DFT results

DFT (r2SCAN) gives ordered Zr<sub>0.2</sub>Ti<sub>0.8</sub>Pd (space group P4/mmm, tetragonal) a mean Bader charge (Zr) of 1.14 e, a mean Bader charge (Ti) of 1.29 e and a mean Bader charge (Pd) of -1.26 e.

r2SCAN+U+rVV10 predicts that ordered Hf<sub>0.5</sub>Ti<sub>0.5</sub>Cl<sub>3</sub> (space group P-31c, trigonal) has a quadrupole coupling size (Ti) of 26.5 MHz, a highest NQR line (Ti) of 5.67 MHz, a field gradient Vzz (Cl) of -6.51 ×10²¹ V/m², a field gradient's asymmetry (Cl) of 0.47, a quadrupole coupling size (Cl) of 12.9 MHz and a highest NQR line (Cl) of 6.66 MHz.

r2SCAN+U gives Ca<sub>2</sub>Co<sub>2</sub>B<sub>2</sub>P<sub>4</sub>O<sub>16</sub>(OH)<sub>2</sub>·4H<sub>2</sub>O (space group P-1, triclinic) a net moment of 0.07 μB per atom.

DFT (r2SCAN) predicts that Ca4Mg3Zn2 (space group C2/m) has a resistivity times mean free path along worst axis of 25.3 ×10⁻¹⁶ Ω m².

DFT (r2SCAN) gives CoRh<sub>3</sub>Zn<sub>2</sub> (space group P4/mmm, tetragonal) an electrons per atom (filled shells, Co 3d) of 7.4, a band centre from the Fermi level (filled shells, Co 3d) of -3.74 eV, an electrons per atom (filled shells, Rh 4d) of 8.6, a band centre from the Fermi level (filled shells, Rh 4d) of -2.42 eV, an electrons per atom (filled shells, Zn 3d) of 10 and a band centre from the Fermi level (filled shells, Zn 3d) of -6.90 eV.

DFT (r2SCAN) gives Fe<sub>4</sub>InSb<sub>12</sub> (space group Im-3, cubic) a net moment of 0.00 μB per atom.

r2SCAN+rVV10 predicts that Rb2B2S7 (space group C2/c) has a volume of 23.9 Å³ per atom.

DFT (r2SCAN) gives hexagonal Ce-Pd-In compound CePd2In (space group No. 194) a nearest neighbours (Pd–In) of 2.78 Å and a nearest neighbours (Ce–Pd) of 3.05 Å.